Crystal	Symmetry	Case	Functional	Remark	Result
α-cristobalite SiO2(101) surface with 4.9 single silanol groups per nm²	-	B atom (bonded to 3 F, and to O of the surface) of intact adsorbed BF3, surface coverage 0.61 nm⁻²	r²SCAN on r²SCAN+rVV10 geometries	-	ground-state q_Bader(B) 2.46 e; Bader charge of B with the core hole (hole charge included) 2.35 e; extra electrons in the adsorbate's Bader volumes with the core hole relative to the ground state (overestimate of charge transfer) 0.35
Si3N4(0001) (β phase, NH2: 6.0 nm⁻², NH: 6.0 nm⁻²)	-	B atom (bonded to 3 C, and to N of the surface) of intact adsorbed BMe3, surface coverage 0.67 nm⁻²	r²SCAN on r²SCAN+rVV10 geometries	-	ground-state q_Bader(B) 2.00 e; Bader charge of B with the core hole (hole charge included) 0.34 e; extra electrons in the adsorbate's Bader volumes with the core hole relative to the ground state (overestimate of charge transfer) 0.44
BN	F-43m, #216	H_i-V_B pair, charge -2, atom: B with 4 N at 1.48 to 1.61 Å, 2.5 Å from the defect	DFT-r2SCAN	-	B Bader charge q (ground state) 2.20 e; defect-induced change in the Bader charge on boron 0.01 e
pristine Mo(110)	-	B atom (in B2H5; bonded to 3 H and B, and to 2 Mo of the surface) of reacted B2H6 (split into B2H5 (on Mo) and H (on Mo)), surface coverage 0.89 nm⁻²	r²SCAN on r²SCAN+rVV10 geometries	other products may be lower	ground-state q_Bader(B) 1.00 e; Bader charge of B with the core hole (hole charge included) -0.57 e; extra electrons in the adsorbate's Bader volumes with the core hole relative to the ground state (overestimate of charge transfer) 0.87
InAs	F-43m, #216	B_In at the (111) CTB, rotation twin, q = 0	DFT-r2SCAN	-	Q_Bader(B), site nearest the fault plane 0.24 e; shortest interatomic distance from B at the site adjacent to the fault plane (closest site) 2.188 angstrom; net atomic charge of B from Bader analysis, far from the fault 0.24 e; distance between B and its closest neighboring atom, far from the fault 2.184 angstrom; relaxation volume at a bulk-like site far from the fault plane -38.2 Å^3
a-HfO2 with OH coverage of 6.7 nm⁻²	-	B atom (bonded to 3 F, and to O of the surface) of intact adsorbed BF3, surface coverage 0.84 nm⁻²	r²SCAN on r²SCAN+rVV10 geometries	one small patch, and a learned potential made the glass; a bond of the surface opens	ground-state q_Bader(B) 2.45 e; Bader charge of B with the core hole (hole charge included) 2.29 e; extra electrons in the adsorbate's Bader volumes with the core hole relative to the ground state (overestimate of charge transfer) 0.48
GaSb	F-43m	B on Ga's site at the antiphase boundary on (110), charge 0	r²SCAN (VASP)	-	Q_Bader(B), site nearest the fault plane -0.4 e; closest boron–gallium contact at the position nearest the plane of the fault 2.155 angstrom; B off-site displacement (site nearest the fault plane) 0.09 angstrom; net atomic charge of B from Bader analysis, far from the fault -0.3 e; shortest B–Sb bond length far from the fault 2.363 angstrom; off-site shift Δr(B) at a site remote from the fault 0.01 angstrom
TiSi	Pnma, #62	B at a vacancy trap on the Ti sublattice, B surrounded by 3 Si and 6 Ti, with matrix Si pushed off the lattice sites	DFT-r2SCAN	-	net Bader charge of boron -1.80 e; QTAIM atomic basin volume of B 13.4 Å^3
H-covered Si(100)-p(2×1) with all dimers doubly occupied (one H per dimer Si)	-	B atom (in B2H5; bonded to 3 H and B, and to Si of the surface) of the adsorbed product of the step Si-H* + B2H6 → Si-B2H5* + H2, surface coverage 0.85 nm⁻²	r²SCAN on r²SCAN+rVV10 geometries	the product may have lower forms; less sure, as electrons probably drifted into a level that the hole pulls down	Bader charge of B with the core hole (hole charge included) -0.54 e; extra electrons in the adsorbate's Bader volumes with the core hole relative to the ground state (overestimate of charge transfer) 0.58
pristine Cu(111)	-	B atom (bonded to 2 Cl, and to 2 Cu of the surface) of intact adsorbed BCl2, surface coverage 1.14 nm⁻²	r²SCAN on r²SCAN+rVV10 geometries	-	ground-state q_Bader(B) 1.11 e; Bader charge of B with the core hole (hole charge included) -0.06 e; extra electrons in the adsorbate's Bader volumes with the core hole relative to the ground state (overestimate of charge transfer) 1.33
clean C54-TiSi2(001)	-	B atom (bonded to 4 H and B, and to Ti of the surface) of intact adsorbed B2H6, surface coverage 0.64 nm⁻²	r²SCAN on r²SCAN+rVV10 geometries	the thin slab distorts; the surface is metastable, as it has a lower form; at best metastable, as a reacted form is lower	ground-state q_Bader(B) 1.71 e; Bader charge of B with the core hole (hole charge included) -0.39 e; extra electrons in the adsorbate's Bader volumes with the core hole relative to the ground state (overestimate of charge transfer) 0.92
Si2N2O	Cmc21, #36	F_O-B_Si pair, charge 0, atom: B with 3 N at 1.48 to 1.49 Å, part of the defect	DFT-r2SCAN	-	B Bader charge q (ground state) 2.23 e